First-principles data

r2SCAN+rVV10 predicts that the reaction RuO4 → RuO3* + O* at a full inhibitor layer of pivalic acid (bound by tBuCOOH → C5H9O2* + ½ H2; 3.8 per nm²) on bare Ru(0001) (1.57 nm² cell) (remark: not checked against measurements; the inhibitors move aside, over an unknown barrier) has a reaction energy (from the separated reactants to the adsorbed products) of -5.74 eV.
HSE06 ΔSCF on r2SCAN+rVV10 geometries gives a Mo atom (bonded to 6 F) of gaseous molybdenum hexafluoride (MoF6) (single molecule in vacuum) (remark: its lab check passed, but lacked some of these elements; its calibration, in a metal, may not carry over; functionals disagree widely; less sure for a transition metal in a compound) a core-level Mo 3d5/2 binding energy (from the vacuum level, calibrated to one measured line) of 244.83 eV.
PBEsol ΔSCF on r2SCAN+rVV10 geometries gives an F atom (bonded to Hf; one of 3 alike) of intact adsorbed HfF4 on dried amorphous SiO2, with strained, exposed Si and 1.4 free OH per nm² (coverage 0.69 per nm²) (remark: not checked against measurements; one small patch, and a learned potential made the glass; the surface is metastable, as it has a lower form; partly dissociated, with a bond stretched by over 18%; at best metastable, as a reacted form is lower) a core-level F 1s binding-energy shift (relative to F bonded to Hf in gaseous HfF4) of -1.75 eV.
RPBE//r2SCAN+rVV10 gives the reaction PH2* → PH* + H* (decomposition of an adsorbed fragment; the group's H moves to a surface Si atom that is three or more bonds from its site, and its P atom bonds to a surface Si atom that is bonded to its site) at neighbouring atoms of two dimers in one row (Si-PH2 and Si-H) on Si(001)-(2×1) with no spectator adsorbates around the reaction site (2.36 nm² supercell) (remark: r2SCAN+rVV10 missed its lab check on barriers; a state with two lone dangling bonds may have a lower, spin-polarized form; the reference surface isn't in its lowest form) an activation barrier of 0.72 eV and a reverse barrier of 1.81 eV.